Calculated properties

SnS:Na ([Na] = 10^18.8 cm⁻³, growth temperature 700 °C, anion share 1) by HSE (33% exact exchange) defect energies in mass action -> log₁₀(p/cm⁻³) 19.77, log10 of the compensating charge density in e/cm³ 15.55, base-10 logarithm of the equilibrium solubility in cm⁻³ 20.22, supersaturation of the dopant -0.390 eV
4H polytype of SiC containing 10^20.15 Al dopant atoms/cm³ after growth at 2200 °C with anion share 1 by HSE06 defect energies in mass action -> log₁₀(p/cm⁻³) 19.14, log10 of the compensating charge density in e/cm³ 17.12, supersaturation of the dopant -0.142 eV